* α-cristobalite SiO2(101) slab with single (Q3) silanols at a coverage of 4.9 nm⁻², C atom (in a molecule with no bond to the surface; bonded to O and 2 C) of intact adsorbed acetone, adsorption density 0.61 nm⁻²: r2SCAN ΔSCF on r2SCAN+rVV10 geometries (remark: not checked against measurements; less sure, as electrons probably drifted into a level that the hole pulls down) core-level C 1s binding-energy shift (relative to C bonded to O and 2 C in gaseous acetone) 0.41 eV, final-state (screening) part of the C 1s shift (relative to C bonded to O and 2 C in gaseous acetone) -0.98 eV
* low-density amorphous InGaZnO4 (5.53 g/cm³), Ga atom (bonded to 4 O; 3.44 Å from the defect) at an O vacancy holding two H (charge 0; as two H on metals; the missing O was bonded to 2 In and 2 Zn; nearest metals In at 2.0 Å, Zn at 2.2 Å, In at 2.3 Å, Zn at 2.5 Å and Zn at 3.5 Å): HSE06 on r2SCAN geometries (remark: such values missed their lab check; a learned potential made the glass; the sign means little, as η is near 1) ⁷¹Ga QCC (C_Q) 18.3 MHz